formula; system; method; remark; result
non-crystalline SiOₓ of composition x = 1.75 (Si40O70 cell); reaction Si-Si + HF → Si-F + H-Si of one molecule with one Si-Si bond, at one 2.35 Å bond picked for a low product, with the attacked Si bonded to 3 O and 1 Si, and the leaving Si to 3 O and 1 Si at angles of 106°, 111° and 113° to the bond; r²SCAN+rVV10; the glass is a bond-switching model; "ΔE_ZPE (free gas + empty glass → pre-reactive complex) 0.07 eV; ZPE correction to the reaction energy (from the gas-phase molecule and pristine glass) 0.07 eV"
a-Zr2Al2O7; reaction Al-O + NH3 → Al-NH2 + H-O of one molecule with one Al-O bond, at one 1.83 Å bond picked for a low transition state, with the attacked Al bonded to 5 O, and the leaving O to 2 Al and 1 Zr at angles of 111° and 127° to the bond; r²SCAN+rVV10; a learned potential made the glass; ΔE_ZPE (free gas + empty glass → pre-reactive complex) 0.17 eV
amorphous ZrO2; reaction Zr-O + NH3 → Zr-NH2 + H-O of one molecule with one Zr-O bond, at one 2.05 Å bond picked as typical, with the attacked Zr bonded to 7 O, and the leaving O to 3 Zr at angles of 98° and 140° to the bond; r²SCAN+rVV10; "a learned potential made the glass; other bonds change too; includes a lasting rearrangement of the glass"; ΔE_ZPE (free gas + empty glass → pre-reactive complex) 0.17 eV
Si44N62H26 supercell representing amorphous SiN:H with 20 at% H; reaction Si-N + HF → Si-F + H-N of one molecule with one Si-N bond, at one 1.86 Å bond picked for a low product, with the attacked Si bonded to 4 N, and the leaving N to 3 Si at angles of 120° and 128° to the bond; r²SCAN+rVV10; the glass is a bond-switching model; "ΔE_ZPE (free gas + empty glass → pre-reactive complex) 0.09 eV; ZPE correction to the TS energy (relative to the gas-phase molecule and the empty glass) 0.03 eV; ZPE correction to the reaction energy (from the gas-phase molecule and pristine glass) 0.16 eV"
hydrogen-free silicon oxycarbide glass with 9 atomic percent carbon (simulated as Si42C10O64); reaction Si-O + NH3 → Si-NH2 + H-O of one molecule with one Si-O bond, at one 1.66 Å bond picked as typical, with the attacked Si bonded to 3 O and 1 C, and the leaving O to 2 Si at an angle of 129° to the bond; r²SCAN+rVV10; "the glass is a bond-switching model; other bonds change too"; ΔE_ZPE (free gas + empty glass → pre-reactive complex) 0.14 eV
a-AlN; reaction Al-N + H2 → Al-H + H-N of one molecule with one Al-N bond, at one 2.04 Å bond picked for a low transition state, with the attacked Al bonded to 4 N, and the leaving N to 4 Al at angles of 87°, 114° and 116° to the bond; r²SCAN+rVV10; a learned potential made the glass; "ΔE_ZPE (free gas + empty glass → pre-reactive complex) 0.13 eV; ZPE correction to the TS energy (relative to the gas-phase molecule and the empty glass) 0.15 eV; ZPE correction to the reaction energy (from the gas-phase molecule and pristine glass) 0.23 eV"
low-density amorphous SiO2; reaction Si-O + HF → Si-F + H-O of one molecule with one Si-O bond, at one 1.61 Å bond picked as typical, with the attacked Si bonded to 4 O, and the leaving O to 2 Si at an angle of 146° to the bond; r²SCAN+rVV10; the glass is a bond-switching model; ΔE_ZPE (free gas + empty glass → pre-reactive complex) 0.07 eV
a-SiCN:H (21 at.% H, Si46N32C26H28); reaction Si-C + NH3 → Si-NH2 + H-C of one molecule with one Si-C bond, at one 1.9 Å bond picked as typical, with the attacked Si bonded to 2 N and 2 C, and the leaving C to 2 H and 2 Si at angles of 107°, 110° and 112° to the bond; r²SCAN+rVV10; "the glass is a bond-switching model; other bonds change too; this glass's gap and easiest reactions may be those of defects"; ΔE_ZPE (free gas + empty glass → pre-reactive complex) 0.19 eV
phosphosilicate glass with one P to eight Si (modelled as Si32P4O74); reaction Si-O + HBr → Si-Br + H-O of one molecule with one Si-O bond, at one 1.61 Å bond picked as typical, with the attacked Si bonded to 4 O, and the leaving O to 2 Si at an angle of 162° to the bond; r²SCAN+rVV10; the glass is a bond-switching model; ΔE_ZPE (free gas + empty glass → pre-reactive complex) 0.04 eV
amorphous SiBCN containing 8 atomic percent hydrogen (modeled as Si28B24N54C8H10); reaction B-N + H2O → B-OH + H-N of one molecule with one B-N bond, at one 1.51 Å bond picked as typical, with the attacked B bonded to 2 N and 1 C, and the leaving N to 1 B and 2 Si at angles of 124° and 140° to the bond; r²SCAN+rVV10; "the glass is a bond-switching model; this glass's gap and easiest reactions may be those of defects"; "ΔE_ZPE (free gas + empty glass → pre-reactive complex) 0.11 eV; ZPE correction to the TS energy (relative to the gas-phase molecule and the empty glass) 0.00 eV; ZPE correction to the reaction energy (from the gas-phase molecule and pristine glass) 0.14 eV"
BPSG with an atomic ratio B:P:Si = 3:2:14 (modeled as Si28B6P4O75); reaction B-O + NH3 → B-NH2 + H-O of one molecule with one B-O bond, at one 1.36 Å bond picked as typical, with the attacked B bonded to 3 O, and the leaving O to 1 B and 1 Si at an angle of 127° to the bond; r²SCAN+rVV10; the glass is a bond-switching model; "ΔE_ZPE (free gas + empty glass → pre-reactive complex) 0.15 eV; ZPE correction to the TS energy (relative to the gas-phase molecule and the empty glass) -0.02 eV; ZPE correction to the reaction energy (from the gas-phase molecule and pristine glass) 0.09 eV"
non-crystalline SiOₓ of composition x = 1.5 (Si44O66 cell); reaction Si-Si + NH3 → Si-NH2 + H-Si of one molecule with one Si-Si bond, at one 2.34 Å bond picked as typical, with the attacked Si bonded to 2 O and 2 Si, and the leaving Si to 4 Si at angles of 96°, 97° and 104° to the bond; r²SCAN+rVV10; "the glass is a bond-switching model; other bonds change too"; ΔE_ZPE (free gas + empty glass → pre-reactive complex) 0.15 eV
fluorosilicate glass (SiOF) with 7 atomic percent fluorine (model composition Si36F8O68); reaction Si-F + NH3 → Si-NH2 + HF of one molecule with one Si-F bond, at one 1.58 Å bond picked as typical, with the attacked Si bonded to F at 1.58, O at 1.60, O at 1.62 and O at 1.62 Å, and the leaving F to 1 Si; r²SCAN+rVV10; the glass is a bond-switching model; "ΔE_ZPE (free gas + empty glass → pre-reactive complex) 0.04 eV; ZPE correction to the TS energy (relative to the gas-phase molecule and the empty glass) 0.02 eV; ZPE of products minus ZPE of reactants (free gas and empty glass as reactants, by-product removed to the gas phase) -0.05 eV"
hydrogenated amorphous silicon carbide (SiC:H) with 42% H (modelled as Si40C44H60); reaction Si-C + HF → Si-F + H-C of one molecule with one Si-C bond, at one 1.95 Å bond picked as typical, with the attacked Si bonded to 1 H and 3 C, and the leaving C to 4 Si at angles of 108°, 109° and 110° to the bond; r²SCAN+rVV10; the glass is a bond-switching model; "ΔE_ZPE (free gas + empty glass → pre-reactive complex) 0.05 eV; ZPE correction to the reaction energy (from the gas-phase molecule and pristine glass) 0.12 eV"
amorphous carbon hydrogenated to 36 at.% H (model composition C96H54); reaction C=C + HF → C(F)-CH of one molecule with one C=C bond, at one 1.34 Å bond picked for a low transition state, with the attacked C bonded to 3 C, and the double bond's other C to 1 H and 2 C at angles of 116° and 128° to the bond; r²SCAN+rVV10; the glass is a bond-switching model; "ΔE_ZPE (free gas + empty glass → pre-reactive complex) 0.07 eV; ZPE correction to the TS energy (relative to the gas-phase molecule and the empty glass) 0.00 eV; ZPE correction to the reaction energy (from the gas-phase molecule and pristine glass) 0.15 eV"
OSG (SiCOH) with a Si-CH2-Si to Si-O-Si ratio of 1:3 (Si32C16O48H32 cell); reaction Si-C + H2O → Si-OH + H-C of one molecule with one Si-C bond, at one 1.87 Å bond picked for a low product, with the attacked Si bonded to 2 O and 2 C, and the leaving C to 2 H and 2 Si at angles of 107°, 111° and 116° to the bond; r²SCAN+rVV10; the glass is a bond-switching model; "ΔE_ZPE (free gas + empty glass → pre-reactive complex) 0.07 eV; ZPE correction to the TS energy (relative to the gas-phase molecule and the empty glass) -0.05 eV; ZPE correction to the reaction energy (from the gas-phase molecule and pristine glass) 0.12 eV"
amorphous SiOCN containing 11 atomic percent hydrogen (modeled as Si40O40N18C10H14); reaction Si-N + NH3 → Si-NH2 + H-N of one molecule with one Si-N bond, at one 1.8 Å bond picked for a low transition state, with the attacked Si bonded to 1 O, 2 N and 1 C, and the leaving N to 3 Si at angles of 111° and 131° to the bond; r²SCAN+rVV10; "the glass is a bond-switching model; other bonds change too"; ΔE_ZPE (free gas + empty glass → pre-reactive complex) 0.16 eV
a-Si4O5N2; reaction Si-N + NH3 → Si-NH2 + H-N of one molecule with one Si-N bond, at one 1.71 Å bond picked as typical, with the attacked Si bonded to 4 N, and the leaving N to 3 Si at angles of 113° and 129° to the bond; r²SCAN+rVV10; "a learned potential made the glass; other bonds change too"; ΔE_ZPE (free gas + empty glass → pre-reactive complex) 0.19 eV
a-Hf2Si2O5N2; reaction Hf-N + NH3 → Hf-NH2 + H-N of one molecule with one Hf-N bond, at one 2.33 Å bond picked as typical, with the attacked Hf bonded to 6 O and 1 N, and the leaving N to 1 Si and 3 Hf at angles of 90°, 101° and 114° to the bond; r²SCAN+rVV10; "a learned potential made the glass; other bonds change too; includes a lasting rearrangement of the glass"; "ΔE_ZPE (free gas + empty glass → pre-reactive complex) 0.15 eV; ZPE correction to the TS energy (relative to the gas-phase molecule and the empty glass) 0.02 eV; ZPE correction to the reaction energy (from the gas-phase molecule and pristine glass) 0.12 eV"
a-SiCN:H (39 at.% H, Si36N22C28H54); reaction Si-C + H2 → Si-H + H-C of one molecule with one Si-C bond, at one 1.95 Å bond picked for a low transition state, with the attacked Si bonded to 2 N and 2 C, and the leaving C to 1 H and 3 Si at angles of 85°, 108° and 122° to the bond; r²SCAN+rVV10; the glass is a bond-switching model; "ΔE_ZPE (free gas + empty glass → pre-reactive complex) 0.05 eV; ZPE correction to the TS energy (relative to the gas-phase molecule and the empty glass) 0.10 eV; ZPE correction to the reaction energy (from the gas-phase molecule and pristine glass) 0.28 eV"
silicon-rich hydrogenated amorphous silicon nitride (SiN:H) with 13% H (modelled as Si52N56H16); reaction Si-Si + HF → Si-F + H-Si of one molecule with one Si-Si bond, at one 2.33 Å bond picked as typical, with the attacked Si bonded to 3 N and 1 Si, and the leaving Si to 2 N and 2 Si at angles of 102°, 111° and 134° to the bond; r²SCAN+rVV10; the glass is a bond-switching model; "ΔE_ZPE (free gas + empty glass → pre-reactive complex) 0.07 eV; ZPE correction to the reaction energy (from the gas-phase molecule and pristine glass) 0.08 eV"
Si27C18O45H54 model of organosilicate glass (SiCOH) with a methyl-to-silicon ratio of 2:3; reaction Si-CH3 + NH3 → Si-NH2 + CH4 of one molecule with one Si-CH3 bond, at one 1.84 Å bond picked as typical, with the attacked Si bonded to 3 O and 1 C, and the leaving C to 3 H and 1 Si at angles of 109°, 110° and 113° to the bond; r²SCAN+rVV10; the glass is a bond-switching model; "ΔE_ZPE (free gas + empty glass → pre-reactive complex) 0.06 eV; ZPE correction to the TS energy (relative to the gas-phase molecule and the empty glass) -0.04 eV; ZPE of products minus ZPE of reactants (free gas and empty glass as reactants, by-product removed to the gas phase) 0.00 eV"
sp²-bonded amorphous BN; reaction B-N + NH3 → B-NH2 + H-N of one molecule with one B-N bond, at one 1.48 Å bond picked for a low transition state, with the attacked B bonded to 3 N, and the leaving N to 3 B at angles of 102° and 143° to the bond; r²SCAN+rVV10; the glass is a bond-switching model; ΔE_ZPE (free gas + empty glass → pre-reactive complex) 0.16 eV
hydrogenated amorphous silicon (a-Si:H) containing 10% hydrogen (H12Si108 supercell); reaction Si-H + HF → Si-F + H2 of one molecule with one Si-H bond, at one 1.49 Å bond picked for a low transition state, with the attacked Si bonded to H at 1.49, H at 1.49, Si at 2.30 and Si at 2.30 Å, and the leaving H to Si at 1.49 Å, the 2nd of 2 such; r²SCAN+rVV10; "a learned potential made the glass; some cells of the glass have a lower form"; "ΔE_ZPE (free gas + empty glass → pre-reactive complex) 0.04 eV; ZPE of products minus ZPE of reactants (free gas and empty glass as reactants, by-product removed to the gas phase) -0.13 eV"
a-Y2Si2O7; reaction Si-O + H2O → Si-OH + H-O of one molecule with one Si-O bond, at one 1.64 Å bond picked as typical, with the attacked Si bonded to 4 O, and the leaving O to 1 Si and 2 Y at angles of 97° and 124° to the bond; r²SCAN+rVV10; "a learned potential made the glass; other bonds change too"; "ΔE_ZPE (free gas + empty glass → pre-reactive complex) 0.14 eV; ZPE correction to the reaction energy (from the gas-phase molecule and pristine glass) 0.11 eV"
a-HfAl2O5; reaction Hf-O + H2O → Hf-OH + H-O of one molecule with one Hf-O bond, at one 2.07 Å bond picked for a low transition state, with the attacked Hf bonded to 7 O, and the leaving O to 2 Al and 1 Hf at angles of 103° and 104° to the bond; r²SCAN+rVV10; "a learned potential made the glass; other bonds change too; includes a lasting rearrangement of the glass"; ΔE_ZPE (free gas + empty glass → pre-reactive complex) 0.12 eV
a-Zn2SiO4; reaction Si-O + HF → Si-F + H-O of one molecule with one Si-O bond, at one 1.64 Å bond picked for a low transition state, with the attacked Si bonded to 4 O, and the leaving O to 1 Si and 2 Zn at angles of 108° and 125° to the bond; r²SCAN+rVV10; "a learned potential made the glass; other bonds change too; the molecule is no longer intact at the start; includes a lasting rearrangement of the glass"; ΔE_ZPE (free gas + empty glass → pre-reactive complex) 0.05 eV
amorphous HfSiO4; reaction Hf-O + NH3 → Hf-NH2 + H-O of one molecule with one Hf-O bond, at one 2.16 Å bond picked as typical, with the attacked Hf bonded to 7 O, and the leaving O to 3 Hf at angles of 90° and 147° to the bond; r²SCAN+rVV10; "a learned potential made the glass; other bonds change too"; ΔE_ZPE (free gas + empty glass → pre-reactive complex) 0.16 eV
Si36O75H6 model of amorphous SiO2 with a 1:6 OH-to-Si ratio; reaction Si-O + H2O → Si-OH + H-O of one molecule with one Si-O bond, at one 1.62 Å bond picked for a low product, with the attacked Si bonded to 4 O, and the leaving O to 2 Si at an angle of 152° to the bond; r²SCAN+rVV10; the glass is a bond-switching model; "ΔE_ZPE (free gas + empty glass → pre-reactive complex) 0.10 eV; ZPE correction to the TS energy (relative to the gas-phase molecule and the empty glass) 0.01 eV; ZPE correction to the reaction energy (from the gas-phase molecule and pristine glass) 0.11 eV"
a-Si2N2O; reaction Si-N + H2O → Si-OH + H-N of one molecule with one Si-N bond, at one 1.75 Å bond picked as typical, with the attacked Si bonded to 1 O and 3 N, and the leaving N to 3 Si at angles of 87° and 134° to the bond; r²SCAN+rVV10; "a learned potential made the glass; other bonds change too"; ΔE_ZPE (free gas + empty glass → pre-reactive complex) 0.09 eV